Calculated properties

formula; space group; system; theory; remark; result
elemental silicon (Si); -; complex formed by arsenic on a lattice site and antimony on a lattice site (AsSi–SbSi), charge 0, atom: Sb with 3 Si at 2.56 to 2.57 Å and 1 As at 3.26 Å, part of the defect; r²SCAN ΔSCF; "such values missed their lab check, which had only other elements; one k-point can split like atoms by about 0.3 eV"; "ΔEB(Sb 3d) relative to Sb_Si (q = +1) -1.14 eV; initial-state contribution to the Sb 3d core-level shift relative to substitutional Sb on the Si site in charge state +1 -1.13 eV; final-state relaxation contribution to the Sb 3d BE shift (reference: Sb on the Si sublattice at charge +1) -0.01 eV"
disilicon dinitride oxide (Si2N2O); Cmc2_1, #36; antimony atom occupying a silicon lattice site (SbSi), charge -1, atom: Sb with 1 O at 2.07 Å and 3 N at 2.07 to 2.17 Å, part of the defect; PBEsol ΔSCF on r²SCAN geometries; such values missed their lab check, which had only other elements; ΔEB(Sb 3d) relative to Sb_Si (q = +1) -3.42 eV
cubic boron monoarsenide; F-43m, #216; antimony atom occupying a boron lattice site (SbB), charge 0, atom: Sb with 4 As at 2.51 to 2.66 Å, part of the defect; r²SCAN ΔSCF; such values missed their lab check, which had only other elements; "ΔEB(Sb 3d) relative to Sb_B (q = +2) -1.88 eV; initial-state contribution to the Sb 3d core-level shift relative to substitutional Sb on the B site in charge state +2 -1.83 eV; final-state relaxation contribution to the Sb 3d BE shift (reference: Sb on the B sublattice at charge +2) -0.05 eV"
beta-Si3N4; P63/m; Sb on Si's site, charge -1, atom: Sb with 4 N at 2.04 to 2.53 Å, part of the defect; PBEsol ΔSCF on r²SCAN geometries; such values missed their lab check, which had only other elements; ΔEB(Sb 3d) relative to Sb_Si (q = +1) -2.47 eV
α-quartz silicon(IV) oxide; P3_221, #154; antimony atom occupying a silicon lattice site (SbSi), charge -1, atom: Sb with 4 O at 1.98 to 2.09 Å, part of the defect; PBEsol ΔSCF on r²SCAN geometries; "such values missed their lab check, which had only other elements; less sure, as charge may have moved towards the hole"; ΔEB(Sb 3d) relative to Sb_Si (q = +1) -4.54 eV
rutile tin(IV) oxide; -; complex formed by an antimony atom occupying a tin lattice site and a zinc atom occupying a tin lattice site (SbSn–ZnSn), charge -1, atom: Sb with 6 O at 1.94 to 2.04 Å, part of the defect; HSE06 ΔSCF on r²SCAN geometries; such values missed their lab check, which had only other elements; ΔEB(Sb 3d) relative to Sb_Sn (q = +1) -0.99 eV
zinc blende Si0.5Ge0.5; -; complex formed by a gallium atom occupying a silicon lattice site and an antimony atom occupying a silicon lattice site (GaSi–SbSi), an ordered alloy, charge 0, atom: Sb with 4 Ge at 2.61 to 2.62 Å, part of the defect; PBEsol ΔSCF on r²SCAN geometries; "such values missed their lab check, which had only other elements; one k-point can split like atoms by about 0.3 eV"; ΔEB(Sb 3d) relative to Sb_Si (q = +1) -0.28 eV
Ga-terminated GaSb(001)/Al2O3 heterostructure; -; "Sb atom (bonded to 4 Ga at 2.65 to 2.70 Å; 2.0 Å into the GaSb from the interface) in a stack"; r²SCAN ΔSCF on HSE06 geometries; "atoms' shifts narrowly missed their lab check; one small model of the interface"; Sb 3d CLS vs. mean BE inside GaSb 0.15 eV